DFT results

According to LC-ωPBE-D3(BJ)/SMD//B3LYP-D4, the aqueous cleavage of the Sn-O bond of Sn(OH)3-OIn(OH)2(H2O) (a cluster model of an oxide of In, Ga, Zn or Sn, such as IGZO or ITO) by water (microsolvated by 3 additional waters, hydrolysis in pure water) (remark: this method missed its lab check; includes the metal's uptake of water; the metal may hold too few waters; forms with a further bridge, which can be much lower, were left out) has a ΔG‡ (Sn–O cleavage, 25 °C, vs. separated reactants) of -45.0 kJ/mol and a relative Gibbs energy of the post-reaction complex (25 °C, separated reactants as zero) of -63.0 kJ/mol.